ordered Mg<sub>0.5</sub>Cd<sub>0.5</sub>Te (Pmc2<sub>1</sub>), mobile holes (h⁺) by HSE06 + SOC -> Seebeck coefficient S at T = 900 K and doping concentration 1e+18 cm⁻³ 656 μV/K, Seebeck coefficient S at T = 900 K and doping concentration 1e+19 cm⁻³ 458 μV/K, Seebeck coefficient S at T = 900 K and doping concentration 1e+20 cm⁻³ 265 μV/K, Seebeck coefficient S at T = 900 K and doping concentration 1e+21 cm⁻³ 98 μV/K
Cd4ZnTe5 (R3m) by r²SCAN+rVV10 and r²SCAN -> Raman shift Δν̃ of the most intense peak 109 1/cm, percent of the area under the Raman spectrum due to the strongest band 23, differential Raman cross section per unit volume of the strongest line 73 ×10⁻⁹ per cm per sr, combined scattering efficiency of all Raman-active modes 310 ×10⁻⁹ per cm per sr, orientationally averaged clamped-ion permittivity 7.61
YS<sub>2</sub> (C2/m), 600 K by r2SCAN -> κ<sub>L</sub>,a 4.4 W/m-K, b-axis lattice thermal conductivity 3.5 W/m-K, phonon thermal conductivity parallel to c 3.8 W/m-K
β-MgCl2 (P-3m1), at 600 K by r²SCAN+rVV10 -> κ<sub>L</sub>,a 4.9 W/m-K, b-axis lattice thermal conductivity 4.9 W/m-K, phonon thermal conductivity parallel to c 0.70 W/m-K
2H-SnS<sub>2</sub> (P-3m1) by r²SCAN+rVV10 -> mean linear expansion coefficient α at 1000 K 11.9 ppm/°C
RbCd(NO<sub>2</sub>)<sub>3</sub> (R3) by r2SCAN -> mean vibrational wavenumber of the Rb sublattice 67 1/cm, mean vibrational wavenumber of the Cd sublattice 114 1/cm, mean vibrational wavenumber of the N sublattice 713 1/cm, mean vibrational wavenumber of the O sublattice 426 1/cm
ZnNi<sub>2</sub>AsO<sub>6</sub> (P1) by r²SCAN+U and HSE06 (remark: signs depend on the cell's orientation) -> piezoelectric matrix element d<sub>31</sub> (strain-charge form) -1.3 pC/N, piezoelectric matrix element d<sub>32</sub> (strain-charge form) -1.8 pC/N, piezoelectric matrix element d<sub>33</sub> (strain-charge form) -0.3 pC/N, piezoelectric matrix element d<sub>34</sub> (strain-charge form) -3.5 pC/N, piezoelectric matrix element d<sub>35</sub> (strain-charge form) -0.6 pC/N, piezoelectric matrix element d<sub>36</sub> (strain-charge form) -0.1 pC/N
MgPd<sub>2</sub>Sn (Fm-3m) by r2SCAN -> Raman shift Δν̃ of the most intense peak 96 1/cm
BaTiF<sub>5</sub> (C2/c) by r²SCAN+U and HSE06 -> electronic part of the relative permittivity (ε<sub>el</sub>) 2.07, ionic dielectric constant 5.18, index of refraction 1.44, refractive index anisotropy (Δn) 0.016, reflectivity below the band gap 0.032, electronic polarizability α<sub>e</sub> 8.16 Å³ per formula unit
Rb<sub>2</sub>MoS<sub>4</sub> (Pnma), 300 K by r²SCAN+rVV10 -> 100 × F<sub>cubic</sub>/F<sub>harmonic</sub> at classical thermal displacements 18, percent of heat-carrying phonon scattering due to four-phonon processes 23, wave-like tunneling share of κ<sub>L</sub> in percent 33
Sb<sub>2</sub>O<sub>5</sub> (C2/c) by r2SCAN -> % change in a per 1% change in cell volume 0.29, per cent change in b-axis length for a unit-cell volume change of 1 per cent 0.40, percentage change in lattice constant c for a volume change of 1% 0.26
IrN<sub>2</sub> (P2<sub>1</sub>/c) by r2SCAN -> dE_g/dT due to thermal expansion at 300 K -0.02 meV/K, implicit (lattice dilation) part of the zero-point bandgap correction -10 meV, lattice-expansion term of the band-gap renormalisation at 300 K -14 meV
BaSr<sub>4</sub>Au<sub>2</sub>O<sub>8</sub> (I4/mmm) by HSE06 -> electronic part of the relative permittivity (ε<sub>el</sub>) 4.12, index of refraction 2.03, refractive index anisotropy (Δn) 0.177, reflectivity below the band gap 0.115, electronic polarizability α<sub>e</sub> 28.5 Å³ per formula unit
Lu<sub>3</sub>SnC (Pm-3m) by PBEsol + SOC -> Drude plasma energy 3.3 eV, square root of the mean-square Fermi velocity 0.47 ×10⁶ m/s, total density of states at E<sub>F</sub> (spin up + spin down) 0.40 per eV per atom, electron–phonon mass-enhancement parameter λ 0.24, transport electron-phonon coupling constant 0.27, phonon energy at which the cumulative transport electron-phonon coupling reaches half its total 13 meV
BaVN<sub>2</sub> (Cmce) by r2SCAN (remark: without LO-TO splitting) -> highest-frequency Γ mode without LO–TO splitting 840 1/cm
Ba<sub>2</sub>Ca<sub>2</sub>Bi<sub>2</sub>Se (I4/mmm) by r²SCAN+rVV10 and r²SCAN -> Fröhlich α (electrons) 1.16, polaron binding energy E<sub>pol</sub> (electron) 16 meV, electron polaron effective mass 0.30 mₑ, hole Fröhlich parameter α<sub>h</sub> 1.99, binding energy of the hole polaron 27 meV, effective LO phonon energy ħω_LO 14 meV